r²SCAN+rVV10 run on hydroxylated (101) surface of α-cristobalite SiO2 with 4.9 single silanol groups nm⁻², etch step (*O)3SiF + HF(g) → (*O)2SiF2 + *OH (HF breaking the Si-O back bond, with a neighbouring group of the surface as the proton's relay), periodic surface cell, 1.63 nm² in area finished: d(Si–F) of the new bond in the product = 1.58 Å, length of the new O-H bond in the product (shorter of two) = 0.96 Å, length of the new O-H bond in the product (longer of two) = 0.96 Å